Formula	Symmetry	Case	Method	E_surf [J/m^2]
La8Ir24Ga15Bi	Cmm2, orthorhombic	(021) slab	r²SCAN	1.60